compound  space group  case  functional  remark  result
cubic platinum dialuminide (PtAl2)  Fm-3m  fluorite-type structure, in tension along [111], other stresses relaxed  r²SCAN  not checked against measurements; approximate; only a few wavevectors were tested  true stress at the first instability (by a soft phonon) 14.1 GPa; engineering tensile strain at the first instability 15.4 %
clean GaN(0001) 2x2, Ga adatom model  -  reaction N2H4(g) → N2H3* + H* (dissociative adsorption; N2H3 goes to the Ga rest atom and H to the Ga adatom) at an adatom and the nearest rest atom (bare Ga and bare Ga), 1.05 nm² cell  HSE06-D3(BJ)//r2SCAN+rVV10  not checked against measurements  adsorption energy before reaction (negative if bound) -1.90 eV; reaction energy (from the separated reactants to the product) -1.35 eV
cubic boron arsenide  -  Ni_i center  HSE  a lower state may be missing; this method missed its lab check on levels  emission width at 300 K (electron capture at charge +1) 0.19 eV
bare Ir(111)  -  F atom (bonded to Mo; F-Mo 1.86 Å) of intact adsorbed MoF6, coverage 0.98 per nm²  PBEsol ΔSCF on r2SCAN+rVV10 geometries  not checked against measurements; partly dissociated, with a bond stretched by over 18%; a charge-transfer final state, so the main line may lie higher  core-level F 1s binding-energy shift (relative to F bonded to Mo in gaseous MoF6, after adding the adsorbate-free surface's work function) -4.46 eV
Zn-doped Σ13 (431)[-111] symmetric tilt grain boundary in bcc Mo  -  substituting on the most open Mo site, one solute atom per 1.01 nm²  r²SCAN  this method missed its lab check  segregation energy from a substitutional site in bulk Mo (negative if bound) -0.11 eV
5-layer stack of WS2 in AbA BcB CbC BaB AbA stacking  -  sites lettered from the bottom, anions in capitals  rev-vdW-DF2  not checked against measurements  lattice constant (fixed at the lone layer's) 3.170 Å; interlayer binding energy (per interface) 22.71 meV/Å²; electrostatic potential step (vacuum above minus below) -122.4 mV; out-of-plane 2D polarization (positive upward) -1.084 pC/m
ZrTiTe4  P2/m  r2SCAN structure, axes b < c < a  LAK  without dispersion, so weakly bound layers or chains may lie too far apart  mean Fermi velocity 4.46 ×10⁵ m/s
cubic scandium oxide  Ia-3  Si_i center  DD-RSH-CAM  -  distance from the Si atom to its nearest neighbour, O (charge +4) 1.60 Å; distance from the Si atom to its nearest neighbour, O (charge +2) 1.68 Å; distance from the Si atom to its nearest neighbour, O (charge 0) 1.67 Å; distance from the Si atom to its nearest neighbour, O (charge -2) 1.69 Å